DFT results

1. Ca₂CdN₂ in I4/mmm, #139: r²SCAN energy above hull 4 meV/atom, cohesive energy 3.65 eV/atom, density 4.28 g/cm³
2. Ba₂BiTcO₆ in I4/m, #87: r²SCAN energy above hull 49 meV/atom, cohesive energy 5.15 eV/atom, density 7.34 g/cm³, formation energy with spin-orbit coupling -2.131 eV/atom